r²SCAN+rVV10 predicts that a Ni atom (in C10H10Ni; bonded to 8 C) of reacted NiCp2 (inserted into a surface Si-Si bond) on (2×1)-reconstructed Si(100) surface with each dimer atom capped by one H (0.85 nm⁻² coverage) (remark: other products may be lower) has a min. Ni-C bond distance of 1.89 Å, a largest bond length d(Ni–C) of 2.14 Å and a z coordinate relative to the highest non-hydrogen atom of the slab without adsorbate of 4.2 Å.